Calculated properties

| formula | space group | functional | net moment [μB per atom] |
|---|---|---|---|
| ScCoAl5 | P4/mmm | r2SCAN | 0.00 |